DFT results

| crystal | case | method | remark | quadrupole coupling C_Q of ¹⁷O [MHz] | field-gradient asymmetry η |
|---|---|---|---|---|---|
| amorphous InGaZnO4 (cooled at 3 K/ps) | O atom (of a hydroxyl; neighbours Ga at 1.84 Å (which has 4 O), Zn at 2.00 Å (5 O); H at 1.001 Å; 1.0 Å from the defect) at interstitial H (charge -1; as a hydroxyl; nearest metals Ga at 2.2 Å, In at 2.5 Å, Zn at 2.6 Å, Ga at 2.7 Å and Ga at 2.8 Å) | HSE06 on r2SCAN geometries | such values missed their lab check; a learned potential made the glass; it may ionize in a larger cell; metals trap two of the electrons, and in HSE06 such forms are almost never as stable as charge +1; includes a lasting rearrangement of the glass | 6.16 | 0.48 |